Calculated properties

DFT (r2SCAN) predicts that Sn$_{Al}$ in CaAuAl (P4/nmm) (1 of 8 replaced) has a density of states within about 0.4 eV of the Fermi level of 0.409 states/eV per atom.

DFT (LDA) predicts that the (11$\bar{2}$0) PtSeTe surface (P3m1) (7.9 Å thick film) (remark: doubtful: it includes the strain energy of another functional's geometry) has a surface energy of 1.20 J/m2.

HISS gives a sheet of GeAs2Te4 (R-3m) (1 layer) an electron affinity of 4.18 eV.

DFT (r2SCAN) predicts that the (110) AgCu$_2$Al surface (P4mm) (8.7 Å thick film) (remark: doubtful: the cells may differ in a second way, such as a distortion that only some of them made, so their differences needn't come from the stated change) has a surface energy of 1.22 J/m2.

HISS gives the (100) MgMnBi$_2$S$_4$Br$_2$ surface (C2/m) (12.5 Å thick film) (remark: not the ground state) a theoretical band gap of 1.80 eV.

DFT (r2SCAN) predicts that V$_{S}^{0}$ (site 2 of 3) in Ti$_4$PdS$_8$ (C2/m) (simulation box of 26 atoms) has a density of states within about 0.4 eV of the Fermi level of 0.462 states/eV per atom.

DFT (PBEsol) predicts that Pd$_{Al}$ in Al$_6$Ge$_5$ (R$\bar{3}$c) (1 of 24 replaced) has a substitution energy of 0.00 eV.

DFT (r2SCAN) gives RbMgBiCl$_6$ (P312) a lattice constant a of 6.819 Å and a lattice constant c of 7.195 Å.